Computed values

We ran r2SCAN meta-GGA on the (100) surface of HoWB4 (Pbam) (ending in B (out of HoWB) over B, HoW (out of HoWB) and B) and found that its E_surf is 2.90 J/m^2.
We ran r2SCAN meta-GGA on the (311) surface of HfMo2 (Fd-3m) (ending in half a plane of Mo over Hf) and found that its E_surf is 2.84 J/m^2.
We ran r2SCAN meta-GGA on a cubic ScB12(110) slab (top layer a half layer of ScB2, then 5 B) and found that its E_surf is 2.62 J/m^2.
When a LaPt2Cu3(001) slab (Cmmm, No. 65) (top layer a half layer of LaCu2, then Pt2Cu) is calculated with r2SCAN meta-GGA, the E_surf is 1.77 J/m^2.
When the (101) surface of MgFeCrO4 (Imma) (ending in half a plane of Fe over Mg) is calculated with r2SCAN+U, the E_surf is 1.82 J/m^2.
When a LaIrSiP(113) slab (P4/nmm, No. 129) (top layer P (out of LaP), then La (out of LaP) and Si) is calculated with r2SCAN meta-GGA, the E_surf is 1.16 J/m^2.
We ran r2SCAN meta-GGA on a BaLaAlO4(010) slab (P2_12_12_1, No. 19) (top layer a half layer of La2O2, then BaO, pattern: 1 of 2 that end so) and found that its E_surf is 1.09 J/m^2.
When a Heusler GdAg2In(100) slab (top layer a half layer of Ag, then GdIn) is calculated with r2SCAN meta-GGA, the E_surf is 1.18 J/m^2.
We ran r2SCAN meta-GGA on a Rh2VSn(001) slab (I4/mmm, No. 139) (top layer a half layer of Rh, then VSn) and found that its E_surf is 2.11 J/m^2.
When the (112) surface of SrMg4Ga (Cmcm) (ending in Mg over Ga) is calculated with r2SCAN meta-GGA, the E_surf is 0.70 J/m^2.
We ran r2SCAN+rVV10 on a Sr3Ag4Sb4(011) slab (Immm, No. 71) (top layer SrAg, then Sb) and found that its E_surf is 0.67 J/m^2.
We ran r2SCAN meta-GGA on the (131) surface of Y6BSe3S2 (C2/m) (ending in Y over Y4BSe3S2) and found that its E_surf is 0.76 J/m^2.
When a GaAlS3(010) slab (Cc, No. 9) (top layer GaAlS3, then GaAlS3) is calculated with r2SCAN meta-GGA, the E_surf is 0.49 J/m^2.
When an Y2CoRu3(01-12) slab (R-3m, No. 166) (top layer a half layer of CoRu, then Y) is calculated with r2SCAN meta-GGA, the E_surf is 1.90 J/m^2.
We ran r2SCAN+rVV10 on a TiS3(100) slab (P2_1/m, No. 11) (top layer S, then S and Ti) and found that its E_surf is 0.35 J/m^2.
We ran r2SCAN meta-GGA on a Fe2Si(10-10) slab (P-3m1, No. 164) (top layer FeSi, then 2 Fe) and found that its E_surf is 2.18 J/m^2.